Calculations on Cu substituting for Bi (Cu_Bi) in rhombohedral bismuth triselenide (R-3m) with HSE06 hybrid DFT yield a distance from the Cu atom to its nearest neighbour, Se (charge -2) of 2.40 Å and a displacement of the Cu atom from the lattice site (charge -2) of 1.11 Å.

Calculations on a free-standing 1.46 nm diameter [110] nanowire of PtAl2 (Fm-3m) (41 atoms per repeat, as Al27Pt14) with RPBE on rescaled r2SCAN geometries (remark: not checked against measurements) yield an excess energy over the bulk crystal (0 K, surplus atoms referred to Pt metal) of 0.341 eV/atom and an excess energy per nominal surface area (0 K, surplus atoms referred to Pt metal) of 1.14 J/m².

With HSE06-D3(BJ)//r2SCAN+rVV10, we obtain for the reaction AsH3(g) → AsH2* + H* (dissociative adsorption) at two atoms of one trimer (bare As and bare As) on bare InAs(111)B-(2×2) (A = 1.92 nm² per surface cell) (remark: not checked against measurements; other bonds change too) a reaction energy (from the separated reactants to the product) of 1.00 eV.

With rev-vdW-DF2, we obtain for the reaction Ir(C2H4)2(Cp)* → Ir(C2H4)(Cp)* + C2H4* on Ir(111) precovered with 5.6 CO per nm² (in-plane cell area 1.61 nm²) (remark: this method missed its lab check on clean surfaces' barriers; DFT didn't follow the whole path; the clean surface's value is doubtful; it binds differently on the clean surface) an energy of the transition state less that on the clean surface, both relative to the gas of 0.27 eV.

Calculations on MoBr4* → MoBr3* + Br* on Si-terminated Mo3Si(110) with 8.9 Si/nm² preadsorbed (in-plane cell area 1.35 nm²) with harmonic transition-state theory on optB88-vdW//rev-vdW-DF2 (remark: the same calculation in rev-vdW-DF2 missed its lab check on clean surfaces' barriers; the saddle has no imaginary mode on a rigid slab; may be too fast, as any rise to the separated fragments isn't counted) yield a log10 of the reaction probability per collision from the gas (300 °C) of 0.0.

With LAK on r2SCAN geometries, we obtain for an O atom (bonded to 1 In and 3 Zn; 3.62 Å from the defect) at an O vacancy (charge 0; the missing O was bonded to 3 In and 1 Zn; nearest metals In at 1.7 Å, In at 2.2 Å, Zn at 2.3 Å, In at 2.7 Å and Zn at 3.4 Å) in amorphous In-Zn-O with In:Zn = 2:1 (remark: such values missed their lab check; a learned potential made the glass; it may ionize in a larger cell) a quadrupole coupling C_Q of ¹⁷O of 1.39 MHz.

With r2SCAN meta-GGA, we obtain for an ordered alloy formed by replacing 1 out of every 16 Mo atoms with Sc in molybdenum (Mo) (Im-3m) (charge-neutral Mo15Sc cell with Pm-3m symmetry, uniaxial tensile loading along [100], all other stress components relaxed to zero) a volume change (at 1% tensile strain) of 0.5 %, a volume change (at 2.5% tensile strain) of 1.2 %, a volume change (at 5% tensile strain) of 2.5 %, a volume change (at 7.5% tensile strain) of 3.6 %, a volume change (at 10% tensile strain) of 4.6 % and a volume change (at 12.5% tensile strain) of 5.5 %.

With PBEsol on HSE06 geometries, we obtain for the Ni interstitial (Ni_i) in alpha-aluminium oxide (R-3c) (charge +1, spin 1/2, about Ci symmetry, nucleus: Al with 6 O at 1.83 to 2.03 Å, 2.81 Å from the atom with the most spin, mean of 2 alike) (remark: the isotropic part lacks core polarization) an isotropic ²⁷Al hyperfine coupling a of -1.34 MHz and an axial ²⁷Al hyperfine coupling b (A∥ = a + 2b) of 0.80 MHz.

Calculations on a Ga atom (neighbours O at 1.81, 1.81, 1.91 and 2.00 Å; nearest metal In at 2.85 Å; 2.14 Å from the defect) at an O vacancy (charge +2; the missing O was bonded to 2 In and 1 Ga; nearest metals Ga at 2.1 Å, In at 2.4 Å, In at 2.4 Å, Zn at 2.9 Å and In at 3.5 Å) in amorphous In-Ga-Zn oxide (In:Ga:Zn = 10:1:1) with r2SCAN meta-GGA (remark: such values missed their lab check; a learned potential made the glass; the sign means little, as η is near 1) yield a quadrupole coupling C_Q of ⁷¹Ga of 39.2 MHz and a field-gradient asymmetry η of 0.97.

With rev-vdW-DF2, we obtain for additional F adatom on Rh(111) already carrying 11.9 F atoms/nm² (in-plane cell area 1.01 nm²) a net Bader charge on the adsorbate of -0.47 e, a work function change on adsorption of 0.01 eV and a highest harmonic wavenumber of the adsorbate of 536 cm-1.

Calculations on the elementary step AlH(CH3)2* → Al(CH3)2* + H* on NiAl(110) (Al/Ni termination, CH3 precoverage 7.5 nm⁻²) (in-plane cell area 0.94 nm²) with RPBE//rev-vdW-DF2 (remark: the layer has a lower arrangement that the search missed; counts from the reactant's rearranged layer; the top may be too high, as its layer is in a higher form than the reactant's) yield an energy of the transition state relative to the gas-phase reactant of 0.60 eV and an energy of the transition state less that on the clean surface, both relative to the gas of 1.60 eV.

With ωB97M-V/SMD//B3LYP-D4, we obtain for the aqueous cleavage of the Si-O bond of Si(OSi(OH)3)2(OH)-OSi(OH)3 (a cluster model of SiO2) by H3PO4 (3 further explicit waters, etchant at 1 mol/L, associative path) (remark: this method missed its lab check) a Gibbs energy of the reactant complex relative to the separated reactants (25 °C) of 6.0 kJ/mol, a Gibbs energy of the first transition state relative to the separated reactants (Si-O forms, 25 °C) of 66.3 kJ/mol, a Gibbs energy of the first intermediate relative to the separated reactants (adduct, 25 °C) of 59.8 kJ/mol, a Gibbs energy of the second transition state relative to the separated reactants (H transfer, 25 °C) of 66.4 kJ/mol, a Gibbs energy of the second intermediate relative to the separated reactants (adduct, 25 °C) of 56.4 kJ/mol and a Gibbs energy of the third transition state relative to the separated reactants (Si-O breaks, 25 °C) of 58.4 kJ/mol.

Calculations on the gas-phase ligand exchange SiHCl(CH3)2 + SiH4 → SiH2ClCH3 + SiH3CH3 with transition-state theory with Eckart tunneling on PW6B95-D3(BJ)//ωB97X-D3(BJ) (remark: not checked against measurements) yield a log10 of the rate constant in cm³ molecule⁻¹ s⁻¹ (100 °C, high-pressure limit) of -50.9, a log10 of the rate constant in cm³ molecule⁻¹ s⁻¹ (200 °C, high-pressure limit) of -43.1, a log10 of the rate constant in cm³ molecule⁻¹ s⁻¹ (300 °C, high-pressure limit) of -38.0 and a log10 of the rate constant in cm³ molecule⁻¹ s⁻¹ (400 °C, high-pressure limit) of -34.4.

With r2SCAN meta-GGA, we obtain for Fe on Hf's site in HfZrO4 (Pc) (net spin 5 μB at charge -1 and 4 μB at charge -2) (remark: such values missed their lab check) a relaxation energy (charge -1, from the geometry of charge -2) of 0.84 eV, a Huang Rhys factor (charge -1, from the geometry of charge -2) of 15, an effective phonon energy (charge -1, along the -1/-2 configuration coordinate) of 47 meV, a relaxation energy (charge -2, from the geometry of charge -1) of 0.82 eV, a Huang Rhys factor (charge -2, from the geometry of charge -1) of 15 and an effective phonon energy (charge -2, along the -1/-2 configuration coordinate) of 45 meV.

Calculations on the gas-phase dissociative ionization e⁻ + TeMe(NHtBu) → TeMe + NHtBu⁺ (rearranged) + 2 e⁻ with B2GP-PLYP-D3(BJ)//ωB97X-D3(BJ) (remark: not checked against measurements) yield a thermochemical threshold energy at 0 K of 6.95 eV.

Calculations on the W-vacancy pair (W_In–V_Ga) in IGZO (InGaZnO4) (P2/m) (cation-ordered structure, In site coordinated by 6 O, average distance 2.19 Å, total magnetic moment 1 μB for q = +1 and 0 μB for q = 0, metastable configuration for q = +1) with HISS (remark: the same atoms are lower as another defect; from an extrapolated curve; such barriers missed their lab check, and real ones can be far lower) yield a classical capture barrier from the configuration-coordinate curves (hole capture at charge 0) of 0.03 eV.